Computed values

## rearranged bare β-Ga2O3(010) after HCl adsorption to a coverage of 2.9 nm⁻², removal of one surface atom as H2O(g), 1.37 nm² surface cell
r²SCAN+rVV10 results
remark: not checked against measurements; an upper bound
removal energy (at the easiest site found, with any ligands taken from the surface): 2.16 eV

## initially bare Si0.5Ge0.5(100), with buckled dimers (p(2×2)), after adsorbing 4.9 HCl per nm², removal of one surface atom as SiCl4(g), 1.23 nm² surface cell
HSE06//r²SCAN+rVV10 results
remark: not checked against measurements; a rebuilt layer, which a real surface needn't reach; an upper bound; one random arrangement of the alloy
removal energy (at the easiest site found, with any ligands taken from the surface): 2.17 eV